First-principles data

diffusion of Mn along the Σ9 (114)[11̄0] symmetric tilt grain boundary of fcc Cu by GGA-PBEsol (remark: the same calculation in r2SCAN missed its lab check; may depend on the cell's width) => activation energy in the easiest direction minus the bulk value -0.25 eV, segregation-corrected activation energy difference, Qgb + E_seg − Q_bulk (easiest direction) -0.44 eV
amorphous In-Ga oxide (In:Ga = 1:1), O atom (bonded to 1 In and 2 Ga; 2.77 Å from the defect) at an O vacancy holding one H (charge -1; as H on metal; the missing O was bonded to 1 In and 2 Ga; nearest metals Ga at 2.0 Å, Ga at 2.2 Å, In at 2.3 Å, In at 2.8 Å and In at 3.5 Å) by r²SCAN (remark: not checked against measurements; a learned potential made the glass; metals trap two of the electrons, and in HSE06 such forms are almost never as stable as charge +1; includes a lasting rearrangement of the glass; without the cell's charged background, about 0.2 eV higher per unit of positive charge; with the core hole its sign may differ) => initial-state O 1s core-level binding energy shift relative to the O average in the defect-free film -0.20 eV, initial-state chemical shift of the O 1s XPS binding energy from the same atom's defect-free value 0.23 eV
amorphous In-Ga-Zn-O (In:Ga:Zn = 4:2:3), O atom (of a hydroxyl; neighbours In at 2.13 Å (which has 5 O), Zn at 2.16 Å (4 O), In at 2.22 Å (5 O); H at 0.976 Å; 0.98 Å from the defect) at interstitial H (charge +1; as a hydroxyl; nearest metals In at 2.6 Å, In at 2.7 Å, Zn at 2.9 Å, In at 3.2 Å and In at 3.3 Å) by r2SCAN with a full core hole (remark: such values missed their lab check; a learned potential made the glass) => O K-edge XANES onset shift (same atom, with defect minus without) 2.51 eV, shift in the center of gravity of the O K-edge absorption relative to the same atom without the defect 0.98 eV
Si₂N dangling-bond center near the Si(001)–Si₃N₄ interface after H addition, 3.3 angstroms inside the Si₃N₄ (amorphous) from interface 2 by HSE (remark: one site in one model; shallow levels aren't counted; a lower structure may be missing) => Fermi-level-independent charge state within the band gap of Si 0.00 e
GaAlSb₂ (No. 115), Be-on-Ga substitution, ordered alloy, under the most favorable growth conditions for the defect, Δμ_Be = 0 eV and Δμ_Ga = -0.41 eV relative to the elemental phases by r2SCAN+rVV10 with HSE06 band edges + a hydrogenic model with r2SCAN's band mass (remark: not checked against measurements) => formation energy (charge 0, Fermi level at VBM) 0.66 eV
HfS2 (P-3m1) with Cl on 2.08% of the S sites (6.2×10²⁰ cm⁻³), bulk layered crystal, periodic array of neutral dopants, at the undoped r2SCAN+rVV10 lattice, no spin-orbit coupling by r2SCAN on r2SCAN+rVV10 geometries (remark: the same calculation in HSE06 missed its lab check) => m_opt,∥c (undoped host, RBA, matched electron concentration) 3.53 m0, optical effective mass normal to c of the undoped host at the same electron density in the rigid-band approximation 0.498 m0
bare Ru(0001), ordered monolayer of the sulfonic acid C6H6O3S (R-SO3H → RSO3* + ½ H2, R = phenyl), 3.17 molecules per nm², 1 per cell by optB88-vdW on rev-vdW-DF2 geometries (remark: not checked against measurements) => SAM formation energy per molecule vs the unfunctionalized surface and gas-phase precursor (negative if exothermic) -2.14 eV
monoclinic ZrO2 (P21/c), vanadium (V, which isn't a vacancy) on Zr's site, charge -1, spin 1, about C1 symmetry, nucleus: Zr with 7 O at 2.08 to 2.27 Å, 3.42 Å from the atom with the most spin by DD-PBE0 on HSE06 geometries (remark: hardly checked against measurements for such a metal; the isotropic part lacks core polarization) => anisotropic component (A∥ − A_iso)/2 of the ⁹¹Zr hyperfine tensor -0.28 MHz
o-HfO₂ (Pca2₁, polar) with 1.56% of O sites vacant and uncompensated, (001) film, in-plane strain 0% (biaxial), Hf₃₂O₆₃ cell, uniform P → −P path via the tetragonal structure by r2SCAN+rVV10 => mean distance moved by the anions relative to the cations 0.588 Å, mean effective charge of an anion over its switching displacement -1.95 e
HZO (No. 7), O interstitial neighboring a Si-on-Hf substitution, polar orthorhombic phase, Hf and Zr in alternate (001) planes, charge -1, spin 1/2, about C1 symmetry, nucleus: Zr with 8 O at 2.13 to 2.45 Å, 2.29 Å from the atom with the most spin by DD-PBE0 on HSE06 geometries (remark: this charge is never the stable one) => quadrupole interaction constant eQV_zz/h for zirconium-91 -34.3 MHz, site spin magnetisation (Voronoi-cell integration) -0.011 electrons
orthorhombic (Pca2_1) Hf₀.₅Zr₀.₅O₂(001) ferroelectric capacitor with Mo(110) electrodes at zero bias, 8 cation planes thick, ordered alloy, bcc Mo strained to fit the film, single domain, polarization counted from cubic fluorite, with Sn in place of all the outermost cations at its top interface, polarized away from the top interface, planes counted from the interface that the polarization points away from by r2SCAN+rVV10 (remark: not checked against measurements; an interface reacted) => average Bader charge of the cations in cation plane 7 2.66 e, average Bader charge of the cations in cation plane 8 2.31 e
reaction Sc(Me-amd)Cp2* → Sc(Me-amd)(Cp)* + (Cp)* on Al/Sc-terminated Al3Sc(111) precovered with 10.3 Sc per nm², 2.03 nm² cell, Me-amd: N,N'-dimethylacetamidinate by harmonic transition-state theory on optB88-vdW//rev-vdW-DF2 (remark: the same calculation in rev-vdW-DF2 missed its lab check on clean surfaces' barriers; the path may rise further; only an estimate, as no saddle converged; may be too fast, as any rise to the separated fragments isn't counted) => log10 of the reactive sticking probability at 300 °C 0.0
freestanding (001)-oriented monoclinic HfO₂ (P21/c) thin film with a thickness of 6 cation layers, 2×1 cell, bare, 2 Al_Hf + 1 V_O per 53 Å² cell, dopants in the second cation layer by one-shot HSE06 on r2SCAN+rVV10 orbitals and geometries (remark: the same calculation in r2SCAN+rVV10 missed its lab check) => segregation energy relative to the film center (negative = favorable) -0.572 eV per Al
first transition state in the aqueous cleavage of the Si-O bond of Si(OH)3-OC2H5 (a cluster model of deposited SiO2) by OH⁻, 3 further explicit waters, etchant at 1 mol/L, associative path; at this point: Si-O forms by ωB97M-V/SMD//B3LYP-D4 => Wiberg bond index of the Si–O bond to the leaving group 0.65, IAO charge on the central Si atom 1.88 e, leaving-oxygen IAO charge -0.79 e, Si-O Wiberg bond order (forming bond) 0.22
Al/Al(111), single adatom at a B-type step with alternating Al and Ag edge atoms by GGA-PBEsol (remark: the adatom is metastable, as it's lower once it enters or rearranges the surface; the added element's arrangement is assumed) => energy at the lower step edge relative to the terrace -0.659 eV
Si(100)-(2×1), with one H on each dimer atom, band of the C-C stretch of CH3 bonded to C (the 3rd highest in wavenumber of 3 such; 2 modes per cell) at the reacting site after the step Si-H* + Mo(NtBu)2(NMe2)2 → Si-Mo(NtBu)2(NMe2)* + HNMe2, 1.2 nm² cell by r2SCAN+rVV10 (remark: not checked against measurements; the product may have lower forms) => IR intensity per cell with the field normal to the surface 0.1 km/mol
clean InP (111)A substrate with the (2×2) surface structure, neutral Sb atom on P's site, surface supercell of 1.80 nm² by r2SCAN+rVV10 => Bader charge of the Sb atom (in the second atomic layer (a fourfold site)) -0.60 e, Bader charge of the Sb atom (in the second atomic layer (a threefold site)) -0.25 e, QTAIM charge of the Sb atom in the fourth atomic layer -0.63 e, Sb Bader charge, sixth atomic layer -0.59 e
amorphous In-Ga-Zn-O (In:Ga:Zn = 1:3:2), defects: none by r²SCAN (remark: such values missed their lab check; a learned potential made the glass) => ¹⁷O C_Q magnitude averaged over sites and over 8 quenched models 4.19 MHz, smallest site-averaged ¹⁷O C_Q magnitude among 8 quenched models 3.90 MHz, ¹⁷O ⟨abs(C_Q)⟩ (max over 8 quenched cells) 4.43 MHz, 1σ scatter of the mean quadrupole coupling constant magnitude C_Q of ¹⁷O over 8 quenched samples 0.16 MHz, mean size of the quadrupole coupling C_Q of ⁶⁷Zn, mean over 8 quenched samples 21.7 MHz, mean size of the quadrupole coupling C_Q of ⁶⁷Zn, lowest of 8 quenched samples 20.0 MHz
OsAl (No. 221), Ta in solid solution, chemical-potential range limited by precipitation of the pure elements or by vacancies forming spontaneously, without other compounds as competing phases by r²SCAN (remark: this method missed its lab check; this route is in doubt) => equilibrium activation energy for diffusion by the Os vacancy mechanism, relative to its most stable site (Os-rich limit) 6.05 eV, activation energy for Os-vacancy-mediated diffusion at equilibrium under Al-rich conditions, referenced to the most stable site 3.40 eV
bilayer of GaSe-type In2SSe (S-In-In-Se from the bottom) sliding from AbbA BccB to AbbA CaaC stacking, stacking order: bottom → top, anions: uppercase by rev-vdW-DF2 (remark: not checked against measurements) => lattice const. (fixed to the 1L value) 3.957 Å, Δ(V_vac,top − V_vac,bottom) -7.6 mV, 2D switchable OOP polarization (half the absolute change in dipole moment per area) 0.033 pC/m
a-SiO₂/a-InGaZnO₄ stack, O atom (bonded to 2 Si at 1.62 Å with an angle of 123°; 4.8 Å from the defect's centre; 5.7 Å into the amorphous SiO2 from the interface) at an O vacancy (charge 0; 3.2 Å into the amorphous SiO2 from the interface) in a stack by r2SCAN ΔSCF on HSE06 geometries (remark: atoms' shifts narrowly missed their lab check; one small model of the interface) => O 1s core-level shift relative to the same atom in the defect-free structure -0.02 eV
the reaction SiH3Cl* → SiH2Cl* + H* on Si-terminated NiSi2(111) precovered with 1.7 PF3 per nm², 1.15 nm² cell by harmonic transition-state theory on RPBE//rev-vdW-DF2 (remark: the reactant is unbound in this method, so this means little) => 200 °C forward rate constant, log10(k/s⁻¹) 4.5, 300 °C forward rate constant, log10(k/s⁻¹) 5.7, 400 °C forward rate constant, log10(k/s⁻¹) 6.6
Ti substituting for Mo at the tetragonal MoSi₂(110)/N-terminated TiN(111) coincidence interface, solute coverage 1 atom per 0.71 nm², 4:9 coincidence cell, 0.1° rotation, TiN strained 0.9% and 0.6% by r²SCAN (remark: not checked against measurements; an idealized interface, with no sites tried inside the TiN; the solute relaxes over 1 Å off that site) => min E_seg vs. substitutional solute in bulk MoSi₂ (E_seg < 0: segregation favored) -2.62 eV
amorphous form of Ga₂O₃, O atom (bonded to 3 Ga; 3.28 Å from the defect) at an O vacancy (charge +2; the missing O was bonded to 4 Ga; nearest metals Ga at 2.1 Å, Ga at 2.2 Å, Ga at 2.3 Å, Ga at 2.5 Å and Ga at 3.4 Å) by LAK on r2SCAN geometries (remark: such values missed their lab check; a learned potential made the glass; the sign means little, as η is near 1) => ¹⁷O C_Q 5.05 MHz
an intermediate of the gas-phase ligand exchange Ru(MeCp)2 + Al(CH3)3 → Ru(MeCp)(CH3) + Al(MeCp)(CH3)2, singlet, with both the old and the new bonds by ωB97X-D3(BJ) => length of the Ru–C bond that is cleaved in the reaction 2.26 Å, Mayer bond order (MBO) of the Ru–C bond cleaved during the reaction 1.00, length of the Al–C bond that is cleaved in the reaction 2.10 Å, Mayer bond order (MBO) of the Al–C bond cleaved during the reaction 0.61, r(Ru–C) for the bond made in the reaction 2.24 Å, Mayer bond order of the Ru–C bond formed in the reaction 0.52
baddeleyite-type hafnia, Ti-on-Hf substitution neighboring a Mg-on-Hf substitution, total spin moment of 0 μB in the -2 charge state and 1 μB in the -3 charge state by r²SCAN (remark: the pair isn't bound at some charges; the host also self-traps holes; such barriers missed their lab check, and real ones can be far lower) => Marcus hole-capture barrier, q = -3 2.50 eV
a shorted capacitor of polar (Pca21) HfO2 (001) between Mo(110) electrodes, 8 cation planes thick, bcc Mo strained to fit the film, abrupt single-domain model, polarization counted from cubic fluorite, with 1/2 O added for each outermost cation at its top interface, polarized away from the top interface by LDA on r2SCAN+rVV10 geometries (remark: the same calculation in HSE06 missed its lab check) => φBn at the interface where P points from the electrode into the film 1.41 eV, Schottky barrier for electrons ΦBn (P toward the contact) 2.00 eV, EF − EV at the interface that the polarisation points away from 2.92 eV, hole SBH at the interface on the head side of the polarization vector 2.33 eV
clean MgO(100) surface, ordered monolayer of the sulfonic acid C12H26O3S (R-SO3H → RSO3* + H*, R = dodecyl, H* on a surface anion), 3.25 × 10¹⁴ molecules/cm², 2 per cell by rev-vdW-DF2 (remark: this kind of calculation missed its lab check) => adlayer thickness from the outermost atom of the uncoated surface to that of the adsorbates, disregarding hydrogen 12.1 Å
an extra Mn atom in organosilicate glass (SiCOH) with CH2 as a quarter of its bridges, charge +1, mean over cells by r2SCAN+rVV10 on r2SCAN geometries (remark: not checked against measurements; the glass is a bond-switching model; an electronic state is unsure; a lower path may be missing) => ΔE‡ for 10 Å migration from the lowest-energy site 0.86 eV
gas-phase dissociative ionization e⁻ + Ta(NtBu)Br → TaBr⁺ + NtBu + 2 e⁻ by CCSD(T)//ωB97X-D3(BJ) (remark: not checked against measurements; a ground state's spin is unsure) => Eth (thermochemical, 0 K) 13.57 eV
4H-silicon carbide, S-on-C substitution neighboring a S-on-C substitution, 4H polytype, charge state +1, point group Cs by r²SCAN => average S–Si bond length over 3 bonds to the defect S 2.158 Å, total magnetic moment (spin contribution) 1 μB
(1̄11) surface of HfF₄, reaction Hf(hfac)2* + 2 F* → Hf vacancy + HfF2(hfac)2(g) at a top Hf atom (originally bonded to 6 F), cell area 1.78 nm² by HSE06-D3(BJ)//r2SCAN+rVV10 (remark: not checked against measurements) => desorption energy of the etching product 3.14 eV